Simulation summary

* Ti₈CdCu₃ intermetallic (C2/m, no. 12): PBEsol (remark: doubtful: the cell and its end members may not have kept one structure) mixing enthalpy with respect to I4/mmm Ti₂Cu and I4/mmm Ti₂Cd 41.12 meV per atom
* Ti₄CdCu intermetallic (Cmmm, no. 65): r2SCAN (remark: doubtful: the cell and its end members may not have kept one structure) mixing enthalpy with respect to I4/mmm Ti₂Cu and I4/mmm Ti₂Cd 57.27 meV per atom